Calculated properties

Fm-3m SrF2(110) on Pm-3m KMgF3(100) / r²SCAN+rVV10 / work of separation W_sep 1.09 J/m² / smallest cross-interface atomic separation 2.01 Å / interface dipole barrier -1.08 eV
MgI2(0001)/TiS3(001) interface / r²SCAN+rVV10 with HSE06 band edges / hole barrier from MgI2 into TiS3 -0.855 eV / electron barrier from TiS3 into MgI2 2.20 eV
AlAsO4(01-12)/GaPO4(10-12) interface / r²SCAN+rVV10 with HSE06 band edges / hole barrier from AlAsO4 into GaPO4 -0.235 eV / electron barrier from GaPO4 into AlAsO4 -0.717 eV
LiBr(100) on top of Cu2GeSe3(010), lattice match 2 / r²SCAN+rVV10 / work of separation W_sep 0.283 J/m² / smallest cross-interface atomic separation 2.61 Å / interface dipole barrier -0.627 eV
Ti3WO [Pm-3m] / r2SCAN / magnetic moment per atom 0.00 Bohr magnetons per atom
SrTe(100) on top of BaMg2Sb2(10-11) / r²SCAN+rVV10 / work of separation W_sep 0.664 J/m² / smallest cross-interface atomic separation 2.89 Å / interface dipole barrier -0.227 eV
PtSSe/PdS2 heterobilayer / HSE06 with r²SCAN's spin-orbit shift / calculated energy gap of PdS2 2.21 eV / calculated energy gap of PtSSe 2.11 eV
ZnS(001) with a Lu overlayer / r2SCAN / interfacial energy γ -3.82 J/m²
ZnSe(110)/cubic ZrO2(110) interface / r²SCAN+rVV10 with HSE06 band edges / hole barrier from ZnSe into ZrO2 2.29 eV / electron barrier from ZrO2 into ZnSe -0.362 eV
BAs(001) with a Ti overlayer / r²SCAN with HSE06 band edges (remark: this method failed a lab check: a barrier's change between two contacts on one III–V crystal; this method failed a lab check: a barrier's change between two nitrides or other such compounds on Si or Ge) / n-type SBH 1.15 eV / p-type SBH 0.607 eV
SrTiO3(110)/Bi2SiO5(110) interface / r²SCAN+rVV10 with HSE06 band edges / hole barrier from SrTiO3 into Bi2SiO5 -0.177 eV / electron barrier from Bi2SiO5 into SrTiO3 -0.579 eV
NaCl(100) on top of Bi2GeO5(110), lattice match 2 / r²SCAN+rVV10 / work of separation W_sep 0.312 J/m² / smallest cross-interface atomic separation 2.27 Å / interface dipole barrier 0.686 eV
In0.5Al0.0625Ga0.4375As/Al0.75Ga0.25As0.5Sb0.5 on InP(001) / HSE06+SOC / electron barrier from In0.5Al0.0625Ga0.4375As into Al0.75Ga0.25As0.5Sb0.5 0.926 eV / hole barrier from In0.5Al0.0625Ga0.4375As into Al0.75Ga0.25As0.5Sb0.5 -0.111 eV / calculated energy gap of In0.5Al0.0625Ga0.4375As 0.742 eV / calculated energy gap of Al0.75Ga0.25As0.5Sb0.5 1.56 eV
cubic ZnS(110)/ThO2(110) interface / r²SCAN+rVV10 with HSE06 band edges / hole barrier from ZnS into ThO2 1.69 eV / electron barrier from ThO2 into ZnS -0.940 eV
tetragonal PbTiO3(100)/MgGeP2(001) interface / r²SCAN+rVV10 with HSE06 band edges / hole barrier from PbTiO3 into MgGeP2 -1.20 eV / electron barrier from MgGeP2 into PbTiO3 -0.428 eV
Mo(100) on top of LiF(100) / r²SCAN+rVV10 / smallest cross-interface atomic separation 2.51 Å / interface dipole barrier 2.07 eV
CaPdO3 [Pnma] / r2SCAN / shear modulus G 77 GPa / Young's modulus (Y) 202 GPa
P63/mmc Ru(0001) on Fm-3m NaCl(100), fit 2 / r²SCAN+rVV10 (remark: this method failed a lab check: work of separation) / work of separation W_sep 0.490 J/m²
Lu2WO6(001)/BiAlO3(11-20) interface / r²SCAN+rVV10 with HSE06 band edges / hole barrier from Lu2WO6 into BiAlO3 -0.556 eV / electron barrier from BiAlO3 into Lu2WO6 0.506 eV
interface of Ge with Si (substrate: Si0.03Ge0.97(001)) / HSE06+SOC / electron barrier from Ge into Si -0.765 eV / hole barrier from Ge into Si 0.536 eV / calculated energy gap of Ge 0.715 eV / calculated energy gap of Si 0.486 eV [experimental value: the interface of Si with Ge: conduction band offset 0.24 eV (in size, 298 K, n-Ge on p-Si heterojunction, capacitance-voltage), valence band offset 0.39 eV (Ge's edge is the higher, (001) face, Ge deposited by CVD on (001) Si, probably not pseudomorphic, reverse-bias capacitance)]
TiW2C [P4/nmm] / PBEsol / magnetic moment per atom 0.00 Bohr magnetons per atom
ZnSc4N3 [P63/mmc] / r2SCAN / Wad on GaN(10−10) (r2SCAN) 3.06 J/m²
Hg0.0625Zn0.9375Te/MgS on Hg0.1875Cd0.8125S(110) / HSE06+SOC / electron barrier from Hg0.0625Zn0.9375Te into MgS -0.290 eV / hole barrier from Hg0.0625Zn0.9375Te into MgS 2.52 eV / calculated energy gap of Hg0.0625Zn0.9375Te 1.76 eV / calculated energy gap of MgS 3.98 eV
Mg(0001)/1L-WSe2 / r²SCAN+rVV10 / work of separation without relaxation 0.335 J/m² / out-of-plane spacing between the 2D layer and the electrode 3.15 Å / contact work function 3.94 eV / sheet-induced vacuum level shift 0.202 eV
P63/mmc Ti2AlC(0001) on P42/mnm SnO2(100) / r²SCAN+rVV10 / smallest cross-interface atomic separation 1.90 Å / interface dipole barrier -1.06 eV
Ru(10-11) on top of MnPt(101), lattice match 2 / r²SCAN+rVV10 / work of separation W_sep 4.36 J/m² / smallest cross-interface atomic separation 2.50 Å / Φ(Ru) − Φ(MnPt) 0.0533 eV
interface of AlSb with In0.25Al0.75As0.25Sb0.75 (substrate: In0.1875Al0.8125Sb(001)) / HSE06+SOC / electron barrier from AlSb into In0.25Al0.75As0.25Sb0.75 -0.121 eV / hole barrier from AlSb into In0.25Al0.75As0.25Sb0.75 -0.0406 eV / calculated energy gap of AlSb 1.42 eV / calculated energy gap of In0.25Al0.75As0.25Sb0.75 1.26 eV
BaF2(110) on top of CuGaSe2(110) / r²SCAN+rVV10 / work of separation W_sep 0.442 J/m² / smallest cross-interface atomic separation 1.83 Å / interface dipole barrier -1.62 eV
Zr3BeB5 [Amm2] / r2SCAN / formation energy per atom -0.93 eV per atom
YBe2C4 [Cmcm] / PBEsol / V/N 12.1 Å^3/atom
NaCl(100) on top of AlGaAs2(001) [zincblende (100)] / r²SCAN+rVV10 / work of separation W_sep 0.407 J/m² / smallest cross-interface atomic separation 2.93 Å / interface dipole barrier -1.11 eV
Pmc21 InGaN2(100) [wurtzite (11-20)] on F-43m ZnSe(100) / r²SCAN+rVV10 with HSE06 band edges / hole barrier from InGaN2 into ZnSe 0.208 eV / electron barrier from ZnSe into InGaN2 -0.539 eV